B₄N₃P (Pm)
functional: PET-OMat-S (machine-learned potential)
E_form: -0.60 eV atom⁻¹

MoTaS₃Te (P3m1)
functional: r²SCAN+D3(BJ)
E_form: -0.87 eV atom⁻¹

SiC₂P₄ (Pn-3m)
functional: LDA
E_form: 1.68 eV atom⁻¹

Mg-Cu-Al compound Mg₃Cu₄Al (P4/mmm)
functional: PET-OMat-S (machine-learned potential)
E_form: -0.14 eV atom⁻¹

RbKNaAs (P63mc)
functional: PBEsol
E_form: -0.34 eV atom⁻¹

Na2PbCdCl6 (R3)
functional: r2SCAN
E_form: -1.65 eV atom⁻¹

MgCd2BeSe4 (Pm)
functional: PET-MAD-S 1.6 (machine-learned potential)
E_form: -0.93 eV atom⁻¹

TaW2Mo3 (P4/mmm)
functional: r2SCAN
E_form: -0.10 eV atom⁻¹

BiIn₂ScTe₆ (bismuth indium scandium telluride) (Cm)
functional: r²SCAN+D3(BJ)
E_form: -0.59 eV atom⁻¹

GaSiP (R3m)
functional: optB88-vdW
remark: doubtful: it includes the strain energy of another functional's geometry
E_form: -0.24 eV atom⁻¹

ZnGeN2 (R3m)
functional: rev-vdW-DF2
E_form: -0.15 eV atom⁻¹

ZnCs₂GeTe₄ (I-42m)
functional: PET-OMat-S (machine-learned potential)
E_form: -0.61 eV atom⁻¹

MgCaH₂N₂ (Pnnm)
functional: SOGGA
E_form: -0.69 eV atom⁻¹

RhAlF₆ (rhodium aluminum fluoride) (R-3)
functional: r2SCAN
E_form: -2.80 eV atom⁻¹

La-Ir-Ga compound LaIr₂Ga₂ (I4/mmm)
functional: vdW-DF3-opt2
E_form: -0.72 eV atom⁻¹

Ir-Pt compound IrPt₇ (Fm-3m)
functional: HSE06
remark: doubtful: it includes the strain energy of another functional's geometry
E_form: 0.04 eV atom⁻¹

Mg₆SiAl (P4/mmm)
functional: HSE06
remark: doubtful: it includes the strain energy of another functional's geometry
E_form: 0.02 eV atom⁻¹

K₂Te (potassium telluride) (P4/nmm)
functional: SG4
E_form: -0.88 eV atom⁻¹

ZnInTlSiTe₄ (I222)
functional: AM05+SOC
remark: doubtful: it includes the strain energy of another functional's geometry
E_form: -0.19 eV atom⁻¹

Si2MoWO10 (P-1)
functional: r²SCAN+D3(BJ)
E_form: -2.47 eV atom⁻¹

In₄BN₂Sb₃ (R3m)
functional: PBEsol
E_form: 0.14 eV atom⁻¹

Pt₂TiSSe₅ (P3m1)
functional: LDA
remark: doubtful: it includes the strain energy of another functional's geometry
E_form: -0.64 eV atom⁻¹

Y₂NiZnC (yttrium nickel zinc carbide) (P4/mmm)
functional: PBEsol
E_form: -0.36 eV atom⁻¹

YRu2P2 (I4/mmm)
functional: optB88-vdW
E_form: -1.00 eV atom⁻¹